MoWIrCo in P4/mmm, tetragonal, (1,1) superlattice / PET-OMat-S (machine-learned potential) / bulk modulus: 282 GPa
Fe3CuBi4Te4 in Pm, monoclinic / HSE06 (remark: not the ground state) / magnetic moment: 0.75 μB/atom
Rb2MnBr2Cl2 in I4/mmm, tetragonal, (1,1) superlattice / PBEsol+SOC (remark: not the ground state; doubtful) / hole mass (harmonic mean over directions): 0.577 m_e
Hf2V2FeRuNi2 in Pmm2, orthorhombic, (1,1) superlattice / r2SCAN / density of states within about 0.4 eV of the Fermi level: 0.942 states/eV per atom